{"formula": "ordered Ba0.5Ca0.5PtSn2", "sg": "No. 38", "xc": "DFT-r2SCAN", "small-sphere absorption in water over the 400–700 nm range [μm²/μm³]": 16, "small-sphere absorption in water over the 700–1350 nm range [μm²/μm³]": 8.4}
{"formula": "AgCuF3", "sg": "No. 139", "xc": "DFT-HSE06", "calculated smallest direct gap [eV]": 2.73}
{"formula": "CaBiF5", "sg": "C2/c", "xc": "DFT-r2SCAN", "calculated E_gap [eV]": 4.33}
{"formula": "BaBiCoO4", "sg": "No. 2", "xc": "r2SCAN+U", "elastic tensor component C24 [GPa]": -3.5, "elastic tensor component C25 [GPa]": -6.7, "elastic tensor component C26 [GPa]": -3.6, "elastic tensor component C34 [GPa]": -8.7, "elastic tensor component C35 [GPa]": -5.7, "elastic tensor component C36 [GPa]": 4.3}
{"formula": "RbMnZrSe3", "sg": "No. 63", "xc": "r2SCAN+rVV10", "nearest-neighbour bond length d(Mn–Se) [Å]": 2.45, "nearest-neighbour bond length d(Zr–Se) [Å]": 2.75, "nearest-neighbour bond length d(Rb–Se) [Å]": 3.40}
{"formula": "MnV3(PO4)6", "sg": "P1", "xc": "r2SCAN+U", "opposite-spin valence band edge below the VBM [eV]": 0.97, "conduction band edge splitting ΔE_c between spin channels [eV]": 0.16}
{"formula": "RbCeSe2", "sg": "No. 166", "xc": "r2SCAN+rVV10", "Pugh ratio (K/G)": 1.70, "P-wave velocity V_P [km s⁻¹]": 3.69, "transverse wave speed c_T [km s⁻¹]": 2.12, "mean sound velocity v_m [km s⁻¹]": 2.35, "characteristic Debye temperature Θ [K]": 218, "κ_L,min [W m-1 K-1]": 0.43}
{"formula": "SrPtAgAl5", "sg": "No. 44", "xc": "DFT-r2SCAN", "shear modulus of elasticity [GPa]": 52.0, "elastic modulus (E) [GPa]": 130, "negative ratio of transverse to axial strain": 0.25, "crystallographic density D_x [g cm⁻³]": 5.65, "B [GPa]": 84.9, "elastic anisotropy (universal index)": 0.05}
{"formula": "ScZnIn", "sg": "Imm2", "xc": "DFT-r2SCAN", "mean Sc Bader volume [Å^3]": 13.1, "mean Zn Bader volume [Å^3]": 20.0, "mean In Bader volume [Å^3]": 27.1}
{"formula": "Y4Ag3Al", "sg": "No. 123", "xc": "DFT-r2SCAN", "optical reflectivity R at 450 nm [%]": 41, "optical reflectivity R at 550 nm [%]": 51, "optical reflectivity R at 633 nm [%]": 54, "optical reflectivity R at 650 nm [%]": 54}
{"formula": "Y4Sn2Sb", "sg": "No. 122", "case": "119Sn Mössbauer parameters", "xc": "DFT-r2SCAN", "isomer shift (IS) at the Sn site relative to CaSnO3 or SnO2 [mm/s]": 1.81, "quadrupolar splitting for Sn [mm/s]": -0.53, "V_zz at the Sn nucleus [×10²¹ V/m²]": 6.41, "electric field gradient asymmetry η at the tin nucleus": 0.14}
{"formula": "Cu4ZnFeGe2S8", "sg": "No. 38", "xc": "r2SCAN shifted to the HSE06 gap", "n_a(589 nm)": 3.42, "refractive index along the b axis at 589 nm": 3.49, "refractive index along the c axis at 589 nm": 3.61}
{"formula": "K2NbBr6", "sg": "No. 139", "xc": "r2SCAN+rVV10", "magnetization [T]": 0.041}
{"formula": "K2MnI5", "sg": "No. 107", "xc": "DFT-r2SCAN", "Curie point T_c [K]": 144, "mean-field transition temperature T_MF [K]": 185, "T_CW [K]": 185, "spin-wave bandwidth [meV]": 46, "spin-wave stiffness constant D [meV Å²]": 231, "exchange stiffness constant [pJ/m]": 1.1}
{"formula": "Sc8C3N", "sg": "No. 166", "xc": "DFT-r2SCAN", "mean interband ε″ (800–2500 nm)": 17}
{"formula": "NaReBr6", "sg": "No. 12", "xc": "r2SCAN+rVV10", "DOS(E_F) [per eV per atom]": 0.46}
{"formula": "Ir2PdAl8", "sg": "No. 71", "xc": "DFT-r2SCAN", "mean Ir Bader volume [Å^3]": 38.1, "mean Pd Bader volume [Å^3]": 26.3, "mean Al Bader volume [Å^3]": 7.9}
{"formula": "TaPdB", "sg": "No. 63", "xc": "DFT-r2SCAN", "Ta 5d electron count per atom (filled states)": 3.8, "centroid of the occupied Ta 5d PDOS (E_F = 0) [eV]": -3.59, "Pd 4d electron count per atom (filled states)": 9.2, "centroid of the occupied Pd 4d PDOS (E_F = 0) [eV]": -3.61, "B 2p electron count per atom (filled states)": 2.6, "centroid of the occupied B 2p PDOS (E_F = 0) [eV]": -5.23}
{"formula": "CsRbGeF6", "sg": "No. 149", "xc": "DFT-r2SCAN", "mean atomic volume [Å³ per atom]": 21.9}
{"formula": "Rb2Sr2NpO6", "sg": "C2/m", "xc": "r2SCAN+U", "absolute value of the nuclear quadrupole coupling constant of strontium [MHz]": 66.0, "position of the highest-frequency peak in the strontium NQR spectrum [MHz]": 11.0}
{"formula": "Np3O7F", "sg": "No. 65", "xc": "r2SCAN+U", "average net Bader charge per Np atom [e]": 2.82, "average net Bader charge per O atom [e]": -1.10, "average net Bader charge per F atom [e]": -0.76}
{"formula": "Ir2ZnIn", "sg": "No. 123", "case": "193Ir Mössbauer parameters", "xc": "DFT-r2SCAN", "Ir Mössbauer isomer shift with respect to iridium metal [mm/s]": -1.43}
{"formula": "Ba2LaPd4Sn3", "sg": "No. 115", "xc": "DFT-r2SCAN", "interband part of Im ε(ω) at a photon energy of 3 eV": 8.1, "interband part of Im ε(ω) at a photon energy of 5 eV": 7.1}
{"formula": "Sc3Te4", "sg": "No. 55", "xc": "r2SCAN+rVV10", "unscreened Drude plasma energy [eV]": 2.09, "smallest eigenvalue of the unscreened plasma frequency tensor [eV]": 1.69, "lowest plasmon frequency [eV]": 16.69, "solar-weighted absorptance of an optically thick sample [%]": 67, "T_lum (film thickness 10 nm) [%]": 40, "hyperbolic bandwidth [eV]": 0.12}
{"formula": "AgPdSnSe4", "sg": "No. 74", "xc": "DFT-r2SCAN", "mean Ag Bader volume [Å^3]": 23.8, "mean Pd Bader volume [Å^3]": 16.6, "mean Sn Bader volume [Å^3]": 17.4, "mean Se Bader volume [Å^3]": 27.5}
{"formula": "SrSnO3", "sg": "No. 20", "xc": "DFT-r2SCAN", "effective mass of electrons along the crystallographic b axis [m0]": 0.33, "m_e* along c [m0]": 0.34, "electron m* (∥ a) [m0]": 0.35}
{"formula": "ordered Mg0.5Zn1.5Ni", "sg": "No. 191", "xc": "DFT-r2SCAN", "DOS(E_F) [per eV per atom]": 0.51}
{"formula": "Ce3Pt4", "sg": "No. 148", "xc": "DFT-r2SCAN", "plasma energy [eV]": 2.08, "RMS Fermi velocity [×10⁵ m/s]": 1.73, "electrical resistivity times electron MFP [×10⁻¹⁶ Ω m²]": 25.3, "minimum plasma energy ħω_p [eV]": 1.84, "highest plasma frequency ω_p in any direction [eV]": 2.50, "best-axis ρλ [×10⁻¹⁶ Ω m²]": 19.5}
{"formula": "TiWB", "sg": "No. 63", "xc": "DFT-r2SCAN", "calculated E_gap [eV]": 0.00}
{"formula": "NbPd14Sb", "sg": "P4/mmm", "xc": "DFT-r2SCAN", "Nb 4d electron count per atom (filled states)": 3.8, "centroid of the occupied Nb 4d PDOS (E_F = 0) [eV]": -3.32, "Pd 4d electron count per atom (filled states)": 9.3, "centroid of the occupied Pd 4d PDOS (E_F = 0) [eV]": -2.71, "Sb 5s electron count per atom (filled states)": 1.5, "centroid of the occupied Sb 5s PDOS (E_F = 0) [eV]": -10.43}
{"formula": "TiNiPdCu", "sg": "No. 119", "xc": "DFT-r2SCAN", "average net Bader charge per Ti atom [e]": 1.49, "average net Bader charge per Ni atom [e]": -0.39, "average net Bader charge per Pd atom [e]": -0.86, "average net Bader charge per Cu atom [e]": -0.24}
{"formula": "Rh7Al3", "sg": "C2/m", "xc": "DFT-r2SCAN", "Rh 4d projected DOS at the Fermi level (states/eV per Rh atom)": 0.74, "Al 3p projected DOS at the Fermi level (states/eV per Al atom)": 0.11}